Calculated properties

[r2SCAN+rVV10 with HSE06 band edges] 1L HfS2 in contact with Tl (10-10) (remark: this method failed a lab check: a barrier's change between two contacts, against spectra): n-type barrier height = 0.238 eV, p-type barrier height = 1.815 eV
[dielectric-dependent PBE0] Hf0.9La0.1O1.67N0.19/3C-SiC stack (remark: a learned potential made the glass; this method failed its lab check): calculated dielectric film band gap (Eg) = 5.104 eV
[r²SCAN] ScNi5 in contact with 4H-SiC (000-1): interface energy per unit area = 0.68 J/m2
[r2SCAN+rVV10 with HSE06 band edges] SrCN2 (01-12) (R-3m)/WO3 (001) (P4/nmm) heterojunction: barrier height for holes going from SrCN2 to WO3 = 1.60 eV, barrier height for electrons going from WO3 to SrCN2 = 4.34 eV
[r²SCAN] crystalline IrW on amorphous HfSiO4 (remark: a learned potential made the glass): Φm of the separated electrode = 5.002 eV, work of separation with slabs frozen at the interface geometry = 1.614 J/m2
[r²SCAN] Zr3Ta on top of HfO2 (remark: a learned potential made the glass): Φm of the separated electrode = 3.410 eV, work of separation with slabs frozen at the interface geometry = 3.662 J/m2
[a dielectric-dependent hybrid with spin–orbit coupling] junction between Ba0.5Sr0.5Hf0.25Sn0.75O3 and BaZrO3, (001) orientation, at the in-plane lattice constant of Ba0.5Sr0.5Hf0.25Sn0.75O3 (remark: this method failed a lab check: barrier for electrons): barrier height for electrons going from Ba0.5Sr0.5Hf0.25Sn0.75O3 to BaZrO3 = 0.510 eV
[r2SCAN+rVV10 with HSE06 band edges] 1L PtSe2 in contact with Nb2CS2 (remark: this method failed a lab check: a barrier's change between two contacts, against spectra): n-type barrier height = 1.335 eV, p-type barrier height = 0.406 eV
[r2SCAN+rVV10 with HSE06 band edges] Fm-3m Ir(110) on I4/mmm KrF2(101) (remark: this method failed a lab check: a barrier's change between two metals on one substrate): n-type barrier height = 1.13 eV, p-type barrier height = 3.51 eV
[r²SCAN] Ti occupying the Si site at the SiO2/Si(001) boundary, abrupt model, 0.42×10¹⁴ atoms/cm² (remark: another sort of site lies lower; an idealized interface; this method failed its lab check): energy change on moving the impurity from bulk silicon to the interface = -2.74 eV, electron potential energy step due to the dopant, SiO2 side minus Si side = 0.02 eV
[r2SCAN+rVV10] Ir (111) on a ZnO (10−10) substrate: interfacial separation = 2.18 Å
[r2SCAN+rVV10] Au(001) on Ti-ended PbTiO3(100) (tetragonal perovskite structure): interfacial separation = 2.45 Å